Computed values

Compound  Symmetry  Theory  Result
Ca1 Ir1 O6 Zr1  P-31c  r²SCAN  in-plane (ab) electron effective mass 4.8 m₀; electron effective mass along [001] 7.3 m₀
O12 Pm6 W1  R-3  r²SCAN  in-plane (ab) electron effective mass 15 m₀; electron effective mass along [001] 5.4 m₀
Cl1 Er1 Mo1 O4  C2/m  r²SCAN  effective electron mass at 24° to the a direction 1.2 m₀; electron effective mass along b 1.5 m₀; effective mass of electrons at an angle of 24° to the normal of the ab plane 2.1 m₀
Cl4 Mn1 Na1 Tl1  P21/m  r2SCAN+U+rVV10  effective mass of electrons at an angle of 3° to the normal of the ab plane 0.89 m₀; electron effective mass along b 1.5 m₀; effective electron mass at 3° to the a direction 2.3 m₀
At1 N1 Th1  P4/nmm  r2SCAN+rVV10  in-plane (ab) electron effective mass 0.59 m₀; electron effective mass along [001] 14 m₀
K2MgNiF6  P4/mmm  r2SCAN+U  in-plane (ab) electron effective mass 2.9 m₀
Mo1 Na2 S4  P21/m  r2SCAN+rVV10  electron effective mass along b 0.55 m₀; electron m* at 8° relative to [10−1] 1.0 m₀; electron m* at 19° relative to [101] 2.0 m₀
PbAc2Br8  C2/m  r2SCAN+rVV10  electron effective mass along b 0.57 m₀; effective mass of electrons at an angle of 8° to the normal of the ab plane 2.8 m₀; effective electron mass at 8° to the a direction 8.9 m₀
Cu1 O4 S1  P21/m  r2SCAN+rVV10  electron effective mass along b 8.1 m₀
Cl5 Cs1 Pd2  Pnma  r2SCAN+rVV10  effective electron mass in the a direction 1.3 m₀; electron effective mass along b 6.0 m₀; electron effective mass along [001] 16 m₀
C10H10Cl2N2  P-1  r2SCAN+rVV10  effective electron mass at 2° to the a direction 2.2 m₀; electron m* at 7° relative to [01−1] 26 m₀
Cl6 Ge1 Li2 Mg1  R3  r²SCAN  in-plane (ab) electron effective mass 2.0 m₀; electron effective mass along [001] 1.3 m₀
PuO(AsO4)  C2/c  r²SCAN  electron effective mass along [001] 17 m₀
Ca1 Cd1 F6 Mn1  P42nm  r2SCAN+U  in-plane (ab) electron effective mass 0.57 m₀; electron effective mass along [001] 0.54 m₀
F1 Gd1 O3 Se1  P-1  r²SCAN  electron m* at 7° relative to [111] 4.7 m₀; electron m* at 25° relative to [1−10] 21 m₀; electron m* at 6° relative to [11−1] 30 m₀
EuI2  Pbca  r2SCAN+rVV10  electron effective mass along [001] 1.1 m₀; electron effective mass along b 1.2 m₀; effective electron mass in the a direction 3.1 m₀